First-principles data

Within MACE-MPA-0+D3(BJ) (machine-learned potential), cubic ordered Cd0.75Zn0.25O (space group P-43m) ((110)-plane biaxial strain: +1%) is found to have a minimum optical phonon frequency ω_min at the Γ point (imaginary modes negative) of 68.82 1/cm.

Within HSE06, Ca4SeS5 (space group Cm) is found to have a theoretical min. direct gap of 2.487 eV.

tetragonal ZrRuIrSi2 (space group I-4m2) was studied in PBEsol, where its mean atomic volume equals 15.3 Å³/atom.

Within r2SCAN+D3(BJ), triclinic K3Ga3SeS2Te3 (space group P1) is found to have a VRH shear modulus G of 16.99 GPa, a Young's modulus E in the Hill approximation of 43.85 GPa and a Hill-averaged Poisson ratio of 0.291.

Within HSE06, rhombohedral PbCdSe2 (space group R-3m) is found to have a theoretical min. direct gap of 1.314 eV.

tetragonal Mg3BeN2O (space group P4/mmm) was studied in LDA (remark: doubtful: it includes the strain energy of another functional's geometry), where its heat of formation equals -1.56 eV/atom.

Within evGW0@r2SCAN, cubic K2BiIO6 (space group Fm-3m) is found to have a theoretical min. direct gap of 3.789 eV.

Within Hartree-Fock, rhombohedral ordered Mg0.2Zn0.8S0.6Se0.4 (space group R3m) (lattice parameters set to CdZn4S3Se2 values) is found to have a theoretical band gap of 9.17 eV.

Within PBEsol, cubic Ru2MnGa (space group Fm-3m) (lattice parameters set to Co2MnGa values) is found to have a N(E) within ~0.2 eV of E_F of 0.234 states/eV per atom, a mean Fermi velocity ⟨v_F⟩ of 4.112 10⁵ m/s, a spin polarization near the Fermi level of 54.82 % and a maximum site-projected spin moment of 2.200 μ_B.

Within PBEsol, rhombohedral EuOH (space group R-3m) ((0001)-plane biaxial strain: -3%) (remark: without LO-TO splitting) is found to have a highest Γ-point phonon frequency of 954 1/cm.

Within PBEsol, monoclinic Ca5B3O9F (space group Cm) (-0.75% [010] uniaxial strain) is found to have a static dielectric constant κ of 11.4.

Ag3In (space group P-6m2) was studied in r2SCAN, where its bulk modulus B equals 84 GPa.

Within r2SCAN, orthorhombic Al3As2Sb (space group Pmn21) is found to have a heat of formation of -0.49 eV/atom.

Within HISS, tetragonal GeS2 (space group I-42d) (+3% biaxial strain in (001), no Poisson relaxation) is found to have a minimum optical phonon frequency ω_min at the Γ point (imaginary modes negative) of 96.26 1/cm.

Within HSE06, monoclinic ZnCd2S2Te (space group Cm) is found to have a theoretical band gap of 1.40 eV.

tetragonal TiCo2Al2 (space group I4/mmm) was studied in r2SCAN, where its mean atomic volume equals 13.4 Å³/atom.

Within HSE06, trigonal RbLiTeF6 (space group P312) (remark: doubtful) is found to have a hole effective mass (harmonic mean over directions) of 6.562 m_0.

cubic WRhNi4 (space group F-43m) was studied in SevenNet-0 (machine-learned potential), where its heat of formation equals -0.14 eV/atom.

Within rVV10, monoclinic BiSbSTe2 (space group Cm) (-1% [010] uniaxial strain) is found to have a mean atomic volume of 31.9 Å³/atom.

Within PET-OMat-S (machine-learned potential), orthorhombic Ag2PbSTe2 (space group Cmc21) is found to have a VRH shear modulus G of 6.42 GPa, a Young's modulus E in the Hill approximation of 18.21 GPa, a Hill-averaged Poisson ratio of 0.417, a speed of sound (longitudinal, polycrystalline) of 2.718 km s⁻¹, a polycrystalline shear wave velocity of 1.025 km s⁻¹ and a Debye temperature derived from elastic moduli of 108.9 K.

monoclinic IO2F (space group Cc) was studied in optB88-vdW, where its theoretical band gap equals 1.89 eV.

Within PET-OMAD-S (machine-learned potential), tetragonal ZrAu (space group P4/nmm) is found to have a mean atomic volume of 19.3 Å³/atom.

Within PBEsol, hexagonal BaZnOS (space group P63mc) (remark: without LO-TO splitting) is found to have a highest Γ-point phonon frequency of 591 1/cm.

Within PBEsol, Sn2Si3 (space group R-3m) is found to have a heat of formation of 0.14 eV/atom.

IrRu3 (space group P63/mmc) was studied in r2SCAN, where its N(E) within ~0.4 eV of E_F equals 0.820 states/eV per atom, its VRH shear modulus G equals 206.2 GPa, its Young's modulus E in the Hill approximation equals 517.6 GPa, its elastic stiffness constant C11 equals 637.1 GPa, its elastic stiffness constant C12 equals 204.8 GPa and its elastic stiffness constant C13 equals 193.2 GPa.

Within HSE06, trigonal TaNb3Mo2C3 (space group P3m1) (remark: doubtful: it includes the strain energy of another functional's geometry) is found to have a heat of formation of -0.52 eV/atom.

tetragonal CaZn3Al (space group I4mm) was studied in PBEsol (remark: without LO-TO splitting), where its highest Γ-point phonon frequency equals 306 1/cm.

trigonal Al3PSb2 (space group P3m1) was studied in PBEsol, where its heat of formation equals -0.20 eV/atom.

Within sX-LDA, ZnSe (under +1.12% shear between [110] and [001]) is found to have a theoretical min. direct gap of 2.267 eV. In the lab, unstrained ZnSe (F-43m) shows a band gap of 2.7 eV (bulk).

rhombohedral AlNiF6 (space group R-3) was studied in PBEsol+DMFT, where its maximum long-time d-shell magnetic moment in the paramagnetic phase equals 2.819 μ_B and its largest instantaneous d-shell magnetic moment equals 2.847 μ_B.

tetragonal TiSiC2 (space group P-4m2) (+0.8% [100] uniaxial strain) was studied in r2SCAN, where its mean atomic volume equals 11.8 Å³/atom.

orthorhombic Ca2AgZn2 (space group Immm) was studied in r2SCAN (remark: without LO-TO splitting), where its highest Γ-point phonon frequency equals 200 1/cm.